Simulation summary

compound; system; method; remark; ⁶⁹Ga isotropic hyperfine coupling constant [MHz]; ⁶⁹Ga hyperfine tensor principal component with the smallest absolute value [MHz]; principal ⁶⁹Ga HFCC (middle in magnitude) [MHz]; principal value of A(⁶⁹Ga) with the largest magnitude [MHz]
amorphous InGaO_x (In/Ga = 2/1); "Ga atom (neighbours O at 1.83, 1.84 and 1.88 Å; H at 1.60 Å; nearest metal Ga at 3.10 Å; 1.6 Å from the defect) at an O vacancy holding one H (charge 0; as H on metal; the missing O was bonded to 2 In and 2 Ga; nearest metals Ga at 1.9 Å, Ga at 2.1 Å, In at 2.2 Å, In at 2.6 Å and Ga at 3.4 Å)"; HSE06 on r2SCAN geometries; "not checked against measurements; a learned potential made the glass; the structure isn't a minimum in HSE06; it may ionize in a larger cell; this method's Ga and In couplings were 30 to 70% too small in two measured radicals; the isotropic part lacks core polarization; this form is never the stable one in HSE06"; 343; 328; 329; 373
amorphous GaZnO_x (Ga/Zn = 1/2); "Ga atom (neighbours O at 1.83, 1.83 and 1.84 Å; nearest metal Zn at 2.91 Å; 1.91 Å from the defect) at an O vacancy (charge +1; the missing O was bonded to 3 Ga and 1 Zn; nearest metals Ga at 1.7 Å, Ga at 1.9 Å, Ga at 2.3 Å, Zn at 2.4 Å and Ga at 3.1 Å)"; LAK on r2SCAN geometries; "not checked against measurements; a learned potential made the glass; the isotropic part lacks core polarization; this form is never the stable one in HSE06"; 382; 339; 339; 468
amorphous In-Ga oxide (In:Ga = 1:5); "Ga atom (neighbours O at 1.79, 1.88 and 1.90 Å; nearest metal Ga at 2.96 Å; 2.49 Å from the defect) with the most spin in its sphere at an O vacancy holding one H (charge 0; as H on metal; the missing O was bonded to 4 Ga; nearest metals Ga at 1.9 Å, Ga at 2.1 Å, Ga at 2.5 Å, Ga at 2.5 Å and Ga at 2.6 Å)"; HSE06 on r2SCAN geometries; "not checked against measurements; a learned potential made the glass; it may ionize in a larger cell; this method's Ga and In couplings were 30 to 70% too small in two measured radicals; the isotropic part lacks core polarization; this form is never the stable one in HSE06"; 2599; 2520; 2523; 2755
amorphous In-Ga-Zn-O (In:Ga:Zn = 1:4:1); "Ga atom (neighbours O at 1.81, 1.82, 1.89 and 1.90 Å; nearest metal In at 2.85 Å; 6.15 Å from the defect) at an O vacancy holding one H (charge 0; as H on metal; the missing O was bonded to 3 Ga; nearest metals Ga at 1.8 Å, Ga at 2.1 Å, Ga at 2.3 Å, Zn at 2.8 Å and Ga at 3.1 Å)"; LAK on r2SCAN geometries; "not checked against measurements; a learned potential made the glass; the isotropic part lacks core polarization; this form is never the stable one in HSE06"; 155; 150; 151; 163
amorphous Ga2O3; "Ga atom (neighbours O at 1.84, 1.85, 1.89 and 1.91 Å; nearest metal Ga at 3.01 Å; 4.41 Å from the defect) at an O vacancy with one H 2.5 Å away (charge 0; as H on metal; the missing O was bonded to 3 Ga; the metals nearest to the vacant site are Ga at 1.8 Å, Ga at 1.8 Å, Ga at 2.5 Å, Ga at 3.1 Å and Ga at 3.4 Å)"; r²SCAN; "not checked against measurements; a learned potential made the glass; this method's Ga and In couplings were 30 to 70% too small in two measured radicals; the isotropic part lacks core polarization; this form is never the stable one in HSE06"; 96.0; 92.0; 92.0; 104